Crystal  System  Functional  Remark  He ion energy at which the maximum energy transfer equals the threshold recoil energy [eV]  Ne ion energy at which the maximum energy transfer equals the threshold recoil energy [eV]  Ar ion energy at which the maximum energy transfer equals the threshold recoil energy [eV]  Kr ion energy at which the maximum energy transfer equals the threshold recoil energy [eV]  Xe ion energy at which the maximum energy transfer equals the threshold recoil energy [eV]  min. e-beam energy for threshold recoil [keV]
monoclinic HfO$_2$($\bar{1}$11) with oxygen replaced by sulfur at 3.1 per nm², starting from the clean surface  recoil ejection of S from the surface, S knocked outward at 0° to the surface normal, no atom higher, 2 S-Hf bonds to the substrate, 1.31 nm² supercell at 0 K  r2SCAN molecular dynamics  not checked against measurements; from the kinematics of one elastic head-on hit from behind, so not a sputtering threshold  19.7  8.19  7.86  9.70  12.3  103
bare β-Mo2N(001)  recoil ejection of Mo from the surface, outward normal impulse on the molybdenum atom, bound to the surface via 2 nitrogen neighbors and recessed 0.43 Å from the highest atom, 1.44 nm² simulation cell at 0 K  r2SCAN molecular dynamics  not checked against measurements; from the kinematics of one elastic head-on hit from behind, so not a sputtering threshold  49.6  13.3  9.19  7.67  7.82  265
initially bare Ge(100), with buckled dimers (p(2×2)), then modified (added Cl: 1.6 per nm²)  recoil ejection of Cl from the surface, kick along the outward normal to the Cl atom, which has 1 Cl-Ge bond to the surface and is outermost, 1.28 nm² cell at 0 K  r2SCAN molecular dynamics  this method missed its lab check on differences between elements' cohesive energies; from the kinematics of one elastic head-on hit from behind, so not a sputtering threshold  10.7  4.24  3.93  4.69  5.85  59.8